[LDA] V₃B₂ (P4/mbm): electronic density of states near the Fermi level (within about 0.2 eV) = 0.368 states/eV per atom
[HSE06] IrScY (P6̄2m), (101̄0) face, 6.1 Å film: electronic density of states near the Fermi level (within about 0.2 eV) = 0.911 states/eV per atom
[r2SCAN] AlRh₂Ta (P4/mmm), (110) face, 6.1 Å film (remark: doubtful): electronic density of states near the Fermi level (within about 0.2 eV) = 0.616 states/eV per atom
[optB88-vdW] MgRuGa, (110) film, about 14 Å thick, with Sn for the outermost Ga: electronic density of states near the Fermi level (within about 0.2 eV) = 0.742 states/eV per atom